DFT results

Hf4TaN4 (hafnium tantalum nitride) (space group I4/m, No. 87), (101) surface plane, 11.4 Å film; hybrid DFT (HSE06); work function 3.31 eV
intermetallic Ti3Co2 (110) (space group P4/mmm, No. 123), 4.2 Å film; r2SCAN+rVV10 (remark: doubtful); work function 4.16 eV